Q: What does harmonic transition-state theory on RPBE//rev-vdW-DF2 give for the reaction IrO(chd)* → Ir(chd)* + O* on Ir(211) (chd: 1,3-cyclohexadiene) (remark: an adsorbate's ring lies on the surface, and has nearly left its metal; the saddle has no imaginary mode on a rigid slab)?
A: The log₁₀ of the forward rate constant kf (s⁻¹) at 200 °C is 8.7, the log₁₀ of the forward rate constant kf (s⁻¹) at 300 °C is 9.4 and the log₁₀ of the forward rate constant kf (s⁻¹) at 400 °C is 9.9.

Task: estimate the harmonic transition-state theory on optB88-vdW//rev-vdW-DF2 result for the dissociation of adsorbed HCOOH to adsorbed COOH and H on Rh(111) with 1.3 preadsorbed acetylacetonate ligands per nm² (1.57 nm² cell, acac: acetylacetonate) (remark: the same calculation in rev-vdW-DF2 missed its lab check on clean surfaces' barriers).
Answer: log₁₀ of the forward rate constant kf (s⁻¹) at 200 °C 7.2, log₁₀ of the forward rate constant kf (s⁻¹) at 300 °C 8.1, log₁₀ of the forward rate constant kf (s⁻¹) at 400 °C 8.8 and log10 kb (s⁻¹ per site, unit coverages) at 300 °C 2.6